DFT results

* a single Mo adatom at a close-packed step, with Ta in every second site of its edge, of Mo(110): r²SCAN+rVV10 (remark: the slab's magnetism may be an artefact; the added element's arrangement is assumed) minimum Mo distance at the step's foot 2.39 Å, atoms-in-molecules (Bader) charge at the step foot -0.19 e, absolute value of the Hirshfeld magnetic moment at the step's foot 0.00 Bohr magnetons